crystal	space group	system	theory	remark	result
Pb3CdSe3Te	R3m	neutral Te antisite on the Se site (Te_{Se}) (site 1 of 3), 32-site supercell, all Δμ = 0 relative to the elemental phases	BLYP	-	energy of formation 0.4 eV
VPt3	Pm-3m	Ir substituting for Pt, 1 in 24	DFT (r2SCAN)	doubtful	energy of substitution 0.2 eV
Li2TlAsSe2S2	Fmm2	-	AM05	-	heat of formation -0.6 eV atom⁻¹
ruthenium palladium phosphide RuPdP	F-43m	(110) face, 7.8 Å slab	optB88-vdW	-	work function Φ 4.9 eV